DFT results

optB88-vdW//rev-vdW-DF2 gives dissociation of adsorbed SiBr3I into SiBr2I* and Br* on Si-terminated NbSi2(10-12) (remark: not checked against measurements) an energy of reaction with all species adsorbed separately of -1.48 eV. HSE06-D3(BJ)//r²SCAN+rVV10 gives the etch step HBr(g) → Br (on 1 Sn) + H (on 1 O) (HBr splitting its H-Br bond, starting over Sn and O) on pristine (110) facet of rutile-phase SnO2 (supercell cross-section 1.29 nm²) (remark: not checked against measurements; sensitive to the slab's thickness) a reaction energy ΔEr (product relative to isolated reactants) of -2.70 eV. rev-vdW-DF2 predicts that AlH(CH3)2* + CoCl2* → AlH(CH3)2Cl* + CoCl* on CoAl(110) (Al/Co termination) (remark: this method puts whole depositions too far uphill; the program warned about an electronic state) has an energy of reaction with all species adsorbed separately of 0.01 eV. optB88-vdW//rev-vdW-DF2 predicts that AlH(CH3)2F* + IrF5* → Ir(CH3)F5* + AlH(CH3)F* on IrAl(110) (Al/Ir termination) (remark: this method puts whole depositions too far uphill; a bond is so stretched that an adsorbate may be little more than its pieces) has an energy of reaction with all species adsorbed separately of 0.93 eV. RPBE//rev-vdW-DF2 gives H–acac bond cleavage in adsorbed Hacac to give acac* and H* on the (10-15) face of Ru (Hacac: acetylacetone (enol), acac: acetylacetonate) (remark: not checked against measurements) an energy of reaction with all species adsorbed separately of -0.66 eV. RPBE//rev-vdW-DF2 predicts that the reaction Mo(cyclo[CCHCHCHCHCH])* → Mo* + cyclo[CCHCHCHCHCH]* on Mo/N-terminated β-Mo2N(001) (remark: this method puts whole depositions too far uphill) has an energy of reaction with all species adsorbed separately of 0.61 eV. optB88-vdW//r²SCAN+rVV10 gives the reaction O-H* + MoF6 → O-MoF5* + HF on OH-covered Cu2O(100) (5.6 bridging OH per nm²), a model for native Cu oxide (simulation cell cross-section 1.43 nm²) (remark: not checked against measurements) an energy of the adsorbed products relative to the separated reactants of -1.78 eV. RPBE//rev-vdW-DF2 gives the loss of one F atom from adsorbed WOF3 to the W(110) surface, leaving WOF2* and F* (remark: this method puts whole depositions too far uphill) an energy of reaction with all species adsorbed separately of 0.14 eV. r²SCAN on r²SCAN+rVV10 geometries predicts that the reaction Si-C + H2 → Si-H + H-C of one molecule with one Si-C bond in a-SiCN:H with 39 at.% H (modeled as Si36N22C28H54) (for cleavage of one typical 1.85 Å bond between the Si under attack (bound to 1 H, 1 N, 2 C) and the departing C (bound to 1 H, 3 Si, at 106°, 110° and 116° to that bond)) (remark: the same calculation in r2SCAN+rVV10 missed its lab check on reaction energies; the glass is a bond-switching model) has a net reaction energy E_rxn (reference: molecule in vacuum and empty glass matrix, negative values favorable) of 1.64 eV. r²SCAN+rVV10//rev-vdW-DF2 predicts that SiO(ads) → O(ads) + Si(ads) on Mo(110) with 10.7 O atoms per nm² preadsorbed (cell cross-section 1.12 nm^2) (remark: not checked against measurements; the layer has a lower arrangement that the search missed) has an energy of reaction with all species adsorbed separately of -0.41 eV. r²SCAN+rVV10 predicts that the reaction Mg-O + H2O → Mg-OH + H-O of one molecule with one Mg-O bond in amorphous phase of MgSiO3 (single typical site, bond length 2.35 Å, first shell of target Mg: 6 O, of leaving O: 1 Si and 3 Mg, angles to the bond at O: 79°, 113°, 126°) (remark: this method missed its lab check on reaction energies; a learned potential made the glass; other bonds change too; the search is unsure in glasses with a metal; the molecule falls apart with no barrier) has a net reaction energy E_rxn (reference: molecule in vacuum and empty glass matrix, negative values favorable) of 0.24 eV. r²SCAN+rVV10 gives the reaction NH2* + H* → NH3(g) (recombinative desorption) at two neighbouring top atoms (Ga-NH2 and Ga-H) on H/GaN(0001), with the reaction site excluded from the H coverage (θ(H) = 3/4, in-plane cell area 1.05 nm²) (remark: not checked against measurements; the surface rearranged as it relaxed) a reaction energy ΔEr to the isolated products of 2.86 eV, a ΔE_rxn (adsorbed products, before desorption) of 1.17 eV and a ΔE_des of the gaseous product of 1.69 eV. ωB97M-V//r²SCAN+rVV10 gives the reaction [I]* + HfCl4 → Cl* + [I]HfCl3* at a full inhibitor layer of iodoethane (bound by EtI → C2H5* + I*; 1.7 per nm²), less one molecule per cell, on a-HfO2 slab with 6.7 surface OH per nm² (simulation cell cross-section 1.19 nm²) (remark: not checked against measurements; in the adsorbed product the ligand only bridges to the surface; one patch of a glass that a learned potential made) an energy of the adsorbed products relative to the separated reactants of -2.09 eV. r²SCAN+rVV10 predicts that the reaction Si-F + HF → Si-F + HF of one molecule with one Si-F bond in fluorinated silicate glass (SiOF) containing 7 at.% F (Si36F8O68 cell) (for one representative 1.58 Å bond, attacked Si with Si–F 1.58 Å and Si–O 1.60, 1.60 and 1.61 Å, leaving F bonded to 1 Si) (remark: this method missed its lab check on reaction energies; the glass is a bond-switching model; an exchange, so it measures only a rearrangement of the glass) has a ΔEr (free gas + empty glass → reacted glass + free gaseous byproduct, < 0 if favorable) of 0.00 eV. optB88-vdW//r²SCAN+rVV10 gives the reaction MoCl5 → MoCl4* + Cl* at a full inhibitor layer of (dimethylamino)trimethylsilane (bound by SiMe3(NMe2) → SiC5H14N* + ½ H2; 0.9 per nm²) on NiSi(010) (bare, space group Pnma, shortest axis b) (simulation cell cross-section 1.13 nm²) (remark: not checked against measurements; other bonds change too; the slab has a lower form) an energy of the adsorbed products relative to the separated reactants of -3.54 eV. r²SCAN+rVV10//rev-vdW-DF2 gives breakdown of CH2N(CH2)CHC(CH2)O already adsorbed on copper (111) into CH2NCHC(CH2)O* and CH2* (remark: not checked against measurements) an energy of reaction with all species adsorbed separately of 0.45 eV. optB88-vdW//rev-vdW-DF2 gives the reaction NH2N* → NH2* + N* on Rh(111) (remark: not checked against measurements) an energy of reaction with all species adsorbed separately of -1.05 eV. ωB97M-V//r²SCAN+rVV10 predicts that the reaction [C2H3O2]* + Hf(NMe2)4 → NMe2* + [C2H3O2]Hf(NMe2)3 (Hf(NMe2)4 = tetrakis(dimethylamido)hafnium) at a full inhibitor layer of acetic acid (bound by AcOH + OH* → C2H3O2* + H2O; 3.4 per nm²) on amorphous SiO2 with 4.1 OH per nm² (1.45 nm² cell) (remark: not checked against measurements; one patch of a glass that a learned potential made; the slab has a lower form) has an energy of the adsorbed products relative to the separated reactants of -1.93 eV and an energy of the separated products relative to the separated reactants of -0.78 eV. optB88-vdW//r²SCAN+rVV10 predicts that the reaction O-H* + Hf(NO3)4 → O-Hf(NO3)3* + HNO3 on hydroxylated monoclinic ZrO2(-111), with 4.5 bridging OH per nm² (1.33 nm² cell) (remark: not checked against measurements) has an energy of the adsorbed products relative to the separated reactants of -1.94 eV, an energy of the separated products relative to the separated reactants of -1.00 eV, an overall reaction energy, separated reactants to separated products (annealed surface) of -1.44 eV and a gaseous product desorption energy of 0.94 eV. r²SCAN+rVV10//rev-vdW-DF2 gives the reaction CHNH* → CNH* + H* on Si-terminated ZrSi2(021) (axes c < a < b) (remark: not checked against measurements) an energy of reaction with all species adsorbed separately of 0.23 eV. optB88-vdW//r²SCAN+rVV10 gives the reaction BuPO3H2 → O2P(OH)Bu* + H* (by O-H scission; BuPO3H2 = butylphosphonic acid) on a-Al2O3 slab with 7.2 surface OH per nm² (simulation cell cross-section 1.11 nm²) (remark: not checked against measurements; one patch of a glass that a learned potential made; other bonds change too; the slab has a lower form) a ΔE, separated reactants → adsorbed products, annealed surface of -2.31 eV. rev-vdW-DF2//r²SCAN+rVV10 gives the reaction C2H2(g) → C2H2* (addition to dangling bonds; one C atom bonds to each site) at an atom of a step's edge and the lower terrace's nearest (bare C and bare Si) on otherwise H-covered 4H-SiC(0001) with bilayer steps (2.62 nm² cell) (remark: not checked against measurements) a ΔE_rxn from the separated reactants to the product of -4.84 eV. RPBE//rev-vdW-DF2 gives AlH(CH3)2Cl* dissociation into AlH(CH3)Cl* and CH3* on the Al-terminated θ-CuAl2(001) surface (remark: this method puts whole depositions too far uphill; an adsorbate has partly split) an energy of reaction with all species adsorbed separately of -0.26 eV. rev-vdW-DF2//r²SCAN+rVV10 gives the reaction pyridine → C5H4N* + H* (by C-H scission) on amorphous MoO3 with 4.1 OH per nm² (a model of molybdenum's native oxide) (1.46 nm² cell) (remark: not checked against measurements; one patch of a glass that a learned potential made) an energy of the adsorbed products relative to the separated reactants of -0.75 eV. r²SCAN+rVV10 gives the reaction N-H* + IMe → N* and (IMe·H)* (IMe = 1,3-dimethylimidazol-2-ylidene) on a-Si3N4 with an areal density of 4.3 per nm² for NH2 and 4.3 per nm² for NH (simulation cell cross-section 1.16 nm²) (remark: not checked against measurements; its edge-sharing tetrahedra may be unusually reactive; one patch of a glass that a learned potential made; the slab has a lower form) an energy of the adsorbed products relative to the separated reactants of -0.59 eV. rev-vdW-DF2//r²SCAN+rVV10 gives the reaction O-H* + SiMe3(NMe2) → O-SiMe3* + HNMe2 (SiMe3(NMe2) = (dimethylamino)trimethylsilane) on amorphous Si2N2O surface terminated with 1.7 NH2, 3.4 OH and 3.4 NH groups per nm² (simulation cell cross-section 1.18 nm²) (remark: not checked against measurements; its edge-sharing tetrahedra may be unusually reactive; one patch of a glass that a learned potential made; the slab has a lower form) an energy of the adsorbed products relative to the separated reactants of -1.22 eV, an energy of the separated products relative to the separated reactants of -0.88 eV and a gaseous product desorption energy of 0.34 eV. RPBE//rev-vdW-DF2 gives formation of TiI3* and HI* from TiI4* and H* on Al-terminated γ-TiAl(110) (remark: this method puts whole depositions too far uphill; may include the slab's own magnetism; an adsorbed state has a lower form, perhaps behind a barrier) an energy of reaction with all species adsorbed separately of 0.50 eV. rev-vdW-DF2 gives RhCl(CO)2(ads) → RhCl(CO)(ads) + CO(ads) on RhSi(011) with Si termination, MnP structure type, axes b < a < c (remark: this method puts whole depositions too far uphill) an energy of reaction with all species adsorbed separately of 0.12 eV. optB88-vdW//r²SCAN+rVV10 gives the reaction MoO2Cl2 → MoOCl2* + O* on bare TiC(100) (1.21 nm² cell) (remark: not checked against measurements; a structure isn't fully relaxed) an energy of the adsorbed products relative to the separated reactants of -2.12 eV. RPBE//rev-vdW-DF2 predicts that *CH3CH2CHC → *CH3CHCHC + *H on C54-TiSi2(111) (Si-terminated) (remark: not checked against measurements) has an energy of reaction with all species adsorbed separately of 0.53 eV. r²SCAN+rVV10//rev-vdW-DF2 gives the reaction H2* + O* → OH* + H* on Al-terminated RuAl(100) (remark: not checked against measurements) an energy of reaction with all species adsorbed separately of -0.45 eV. optB88-vdW//rev-vdW-DF2 predicts that the surface reaction CH2CN_ads → CHCN_ads + H_ads on TiN(100), N/Ti termination (remark: not checked against measurements) has an energy of reaction with all species adsorbed separately of 1.18 eV.